Crystal; Symmetry; System; Method; Result
AgIn; -; (100)-oriented film, ~13 Å thick, indexed on the ordered crystal's axes, outermost In replaced by Al; PBEsol; "mean nearest-neighbour distance 2.739 angstrom; distance between the outermost atomic planes 9.945 angstrom; distance from a substituted site to the nearest host atom in the film 2.614 angstrom"
ordered Al0.25In0.75S; #6; -; PBEsol; "mean separation ⟨d⟩ between indium and its 4 closest neighbors 2.599 angstrom; mean separation ⟨d⟩ between aluminum and its 4 closest neighbors 2.422 angstrom"